Crystal  Symmetry  Functional  Result
SrLaTi2O6  Pc  r2SCAN+U  number of 5d electrons per lanthanum atom in filled states 1.1; DOS-weighted average of E − E_VBM over occupied La 5d states -5.57 eV; number of 4f electrons per lanthanum atom in filled states 0.2; DOS-weighted average of E − E_VBM over occupied La 4f states -4.52 eV; number of 3d electrons per titanium atom in filled states 2.0; DOS-weighted average of E − E_VBM over occupied Ti 3d states -4.98 eV
CrI2·2H2O  #12  r2SCAN+U+rVV10  number of 3d electrons per chromium atom in filled states 4.5; DOS-weighted average of E − E_VBM over occupied Cr 3d states -2.16 eV; number of 2p electrons per oxygen atom in filled states 5.0; DOS-weighted average of E − E_VBM over occupied O 2p states -7.18 eV; number of 1s electrons per hydrogen atom in filled states 0.4; DOS-weighted average of E − E_VBM over occupied H 1s states -9.58 eV
CaCu4Si2  #140  r2SCAN  number of 3d electrons per copper atom in filled states 9.7; centre of gravity of the occupied Cu 3d states with respect to the Fermi energy -3.68 eV; number of 3p electrons per silicon atom in filled states 3.7; centre of gravity of the occupied Si 3p states with respect to the Fermi energy -3.62 eV
HfCu5Zn7  Imm2  r2SCAN  number of 5d electrons per hafnium atom in filled states 3.7; centre of gravity of the occupied Hf 5d states with respect to the Fermi energy -2.12 eV; number of 3d electrons per copper atom in filled states 9.8; centre of gravity of the occupied Cu 3d states with respect to the Fermi energy -3.35 eV; number of 3d electrons per zinc atom in filled states 10; centre of gravity of the occupied Zn 3d states with respect to the Fermi energy -7.55 eV
Ge2Sn2Sr  #164  r2SCAN  number of 4p electrons per germanium atom in filled states 3.1; centre of gravity of the occupied Ge 4p states with respect to the Fermi energy -3.09 eV
Eu2B5O9(OH)·H2O  P1  r2SCAN  number of 5d electrons per europium atom in filled states 0.7; DOS-weighted average of E − E_VBM over occupied Eu 5d states -7.11 eV; number of 4f electrons per europium atom in filled states 7.0; DOS-weighted average of E − E_VBM over occupied Eu 4f states -0.09 eV; number of 1s electrons per hydrogen atom in filled states 0.3; DOS-weighted average of E − E_VBM over occupied H 1s states -10.63 eV
In2La2PdPt3  #156  r2SCAN  number of 5d electrons per lanthanum atom in filled states 2.1; centre of gravity of the occupied La 5d states with respect to the Fermi energy -2.79 eV; number of 4f electrons per lanthanum atom in filled states 0.2; centre of gravity of the occupied La 4f states with respect to the Fermi energy -2.41 eV; number of 4d electrons per palladium atom in filled states 9.3; centre of gravity of the occupied Pd 4d states with respect to the Fermi energy -3.03 eV
La10N3Si8  #189  r2SCAN  number of 2p electrons per nitrogen atom in filled states 3.8; centre of gravity of the occupied N 2p states with respect to the Fermi energy -2.97 eV
Br9Cs3HgMn2  #160  r2SCAN+U+rVV10  number of 4p electrons per bromine atom in filled states 5.6; DOS-weighted average of E − E_VBM over occupied Br 4p states -1.83 eV
Ba3Cu2Pt7  #166  r2SCAN  number of 5p electrons per barium atom in filled states 6.0; centre of gravity of the occupied Ba 5p states with respect to the Fermi energy -13.28 eV; number of 5d electrons per platinum atom in filled states 9.2; centre of gravity of the occupied Pt 5d states with respect to the Fermi energy -2.92 eV; number of 3d electrons per copper atom in filled states 9.8; centre of gravity of the occupied Cu 3d states with respect to the Fermi energy -2.48 eV
SbSe6Tl7  #146  r2SCAN+rVV10  number of 6s electrons per thallium atom in filled states 1.7; DOS-weighted average of E − E_VBM over occupied Tl 6s states -4.92 eV; number of 6p electrons per thallium atom in filled states 1.1; number of 5s electrons per antimony atom in filled states 1.8; DOS-weighted average of E − E_VBM over occupied Sb 5s states -8.68 eV; number of 5p electrons per antimony atom in filled states 2.6
As2CoLaPd  #129  r2SCAN  number of 5d electrons per lanthanum atom in filled states 2.2; number of 4f electrons per lanthanum atom in filled states 0.2; centre of gravity of the occupied La 4f states with respect to the Fermi energy -2.00 eV; number of 3d electrons per cobalt atom in filled states 8.0; centre of gravity of the occupied Co 3d states with respect to the Fermi energy -1.76 eV; number of 4d electrons per palladium atom in filled states 9.3